First-principles data

Sr3Al2Ge2, (010) film, about 7 Å thick, with Sn for the outermost Al / PBEsol / calculated band gap E_g 0.0 eV
RuRh3 [I4/mmm], (100) surface, 3.8 Å film / PET-OMAD-S (machine-learned potential) / γ_surf 2.6 J/m²
KNa2Au3P2 [R-3m] / PBEsol / ΔH_f -0.4 eV/atom
monoclinic AgCd2GaSe4 [Pm], Ga-site Ge, 1 out of 4 / HSE06 / calculated max. energy gap near E_F 1.174 eV / calculated highest occupied to lowest unoccupied eigenvalue gap 0.000 eV [measured: undoped AgCd2GaSe4 (phase not stated): band gap 1.7 eV (293 K, approximate value)]